r2SCAN+rVV10 run on Sc2NiInO6 (R3) finished: total magnetic moment per atom = 0.10 Bohr magnetons per atom
PET-OMat-S (machine-learned potential) run on NiZr₂As₂ (#194) finished: cell volume per atom = 17.9 Å³ per atom
DFT-HSE06 run on Al₂NiIr₂Ru₃ (#123) finished: electronic density of states near the Fermi level (within about 0.2 eV) = 0.464 states/eV per atom
PET-OMat-S (machine-learned potential) run on W2Mo2Ni (P1) finished: lowest zone-centre optic mode frequency (negative when imaginary) = 109.3 1/cm
mTASK run on InB₃N₄ (#38) finished: electron effective mass m* = 0.39 m0
rev-vdW-DF2 run on SeO₂Cl₂ (#43), at p = 4 GPa (remark: doubtful) finished: hole conductivity effective mass (directional harmonic mean) = 2.752 m0
DFT-r2SCAN run on Sn₅NiU (#123) finished: formation energy from the elements = -0.08 eV atom⁻¹
DFT-r2SCAN run on MgAgZn2Se4 (Ama2) finished: electronic density of states near the Fermi level (within about 0.4 eV) = 0.390 states/eV per atom, energy relative to the ordered I4̄2m structure = -13.22 meV per atom
PBEsol+SOC run on Fe4Ir2GaSn (P-4m2) finished: electronic density of states near the Fermi level (within about 0.2 eV) = 0.638 states/eV per atom, largest atomic spin magnetic moment = 2.854 Bohr magnetons, largest absolute orbital contribution to an atom's magnetic moment = 0.081 Bohr magnetons
DFT-r2SCAN run on WSrF₆ (#225), initial space group I4/m finished: E − E(P312) = -14.35 meV per atom
MACE-MPA-0 (machine-learned potential) run on Zr3Ir (Pm-3n) finished: formation energy from the elements = -0.40 eV atom⁻¹
SevenNet-l3i5 (machine-learned potential) run on Zn₄FeHf₅ (#123) (remark: doubtful: it relaxed to a cell whose proportions differ from the given one's by over 8%; without LO-TO splitting) finished: highest phonon wavenumber at q = 0 (without LO–TO splitting) = 179 1/cm
DFT-PBEsol run on NaCsTeSe (#156) finished: computed electronic band gap = 0.33 eV
DFT-HSE06 run on Pt₄UB (#191), (112̄0) biaxial strain, ε∥ = +1.5%, ε⊥ = 0 (remark: doubtful: the cells may be in different spin or electronic states, so their differences needn't come from the stated change) finished: total magnetic moment per atom = 0.36 Bohr magnetons per atom
PET-MAD-S 1.6 (machine-learned potential) run on CuBaO₂ (#65), under uniaxial strain of -0.8% in the [010] direction finished: cell volume per atom = 15.2 Å³ per atom
vdW-DF-C09 run on NiAgF4 (C2/m), on the lattice of PdAgF4 finished: total magnetic moment per atom = 0.16 Bohr magnetons per atom